When InC3Br (space group R-3m, no. 166) is calculated with rev-vdW-DF2, the ΔEf is -0.20 eV atom⁻¹.